When As2Bi3GaIn4 (space group I-4m2) is calculated with DFT-r2SCAN, the calculated energy gap is 0.00 eV.
When Co3Ge2Se2 (space group R-3m) is calculated with WC, the calculated energy gap is 0.00 eV.
As measured, CaO3Ti (perovskite, Pnma) has a band gap of 3.5 eV (approximate). We ran PBE+U on tetragonal CaO3Ti and found that its calculated energy gap is 2.96 eV.
When ilmenite KO3Sb is calculated with HSE06@PBE, the calculated energy gap is 4.64 eV.
When the (010) facet of Ge2NbTi (space group Cmmm) (film thickness 7.0 Å) is calculated with PW91, the calculated energy gap is 0.00 eV.
We ran DFT-PBEsol on PdF4 (space group I41md) and found that its calculated energy gap is 0.77 eV.
When the (100) facet of CRuS (space group Pmn2_1) (film thickness 5.7 Å) is calculated with DFT-PBE, the calculated energy gap is 0.00 eV.
We ran DFT-PBEsol on the (11-20) surface of HfVN2 (space group P-6m2) (8.8 Å film) and found that its calculated energy gap is 0.00 eV.